First-principles data

Formula & Space group & Theory & Remark & Result \\
\hline
PbV2O6 & C2/m & r2SCAN+U & - & magnetic moment 0.00 μB/atom \\
Si: the Si(001) surface with 1 As, 1 P and 3 H added, structure 780da6 & - & PBEsol & - & ΔE vs. initial structure 1.51 eV \\
NbN/AlN/GaN stack at +0% strain with a 10-ML-thick barrier and In in monolayer 4 of the channel & - & LDA & planes in order from the GaN & n$_{s}$ 31.9 10¹²/cm²; avg. barrier height 1.68 eV; minimum buckling height of the nitride planes 0.54 Å; depth of the 2DEG in the channel 7.34 Å; intersubband spacing 1.00 eV \\
CaRbSb & P4/nmm & r2SCAN+rVV10 & - & atomic volume 40.3 Å^3/atom \\